indium(I) oxide (Ibam); r2SCAN; net magnetic moment: 0.00 μB per atom
AgO5RuTa (P2/m); r2SCAN; net magnetic moment: 0.00 μB per atom
Po2Sb2Te (R-3m); r²SCAN+D4; net magnetic moment: 0.00 μB per atom
GeO6Ru2 (P-421m); r2SCAN; net magnetic moment: 0.00 μB per atom
BiLi2Mg4SbTe2 (Cm); r²SCAN+rVV10; net magnetic moment: 0.00 μB per atom
CaCd3Na4O10Zr2 (P-1); PBE0; net magnetic moment: 0.00 μB per atom
CoPdSi (P-62m); r2SCAN (remark: the magnetic order is undecided); net magnetic moment: 0.00 μB per atom
Nb4VN6 (P-31m); r2SCAN (remark: the magnetic order is undecided); net magnetic moment: 0.09 μB per atom
P3Ru2Ti (Pmn21); r²SCAN+rVV10 (remark: the magnetic order is undecided); net magnetic moment: 0.03 μB per atom
BiCs3Ge8 (Imm2); r²SCANh; net magnetic moment: 0.00 μB per atom
In3La2N5 (Pmn21); r2SCAN; net magnetic moment: 0.00 μB per atom
BHf4Ni (P63/mmc); r2SCAN; net magnetic moment: 0.00 μB per atom